Compound  Symmetry  Case  Functional  Volume [Å³ per atom]
BiPbPd6  Cmmm, no. 65  P4/mmm order  DFT (PBEsol)  17
AgPd8  I4/mmm, no. 139  +1.2% biaxial strain in the (001) plane  SevenNet-l3i5 (machine-learned potential)  16